| Compound | Space group | Case | Method | Remark | Result |
|---|---|---|---|---|---|
| CdHg5S6 | P31m | - | PET-OMat-S+D3(BJ) (machine-learned potential) | - | atomic volume 25.8 Å³/atom |
| Mo4SSe4Te3 | P3m1 | V_S^{0} defect, 48-atom cell | PBE+D3(BJ) | doubtful | total spin magnetic moment of the cell 0.250 Bohr magnetons; largest local spin magnetic moment μ_spin 0.059 Bohr magnetons |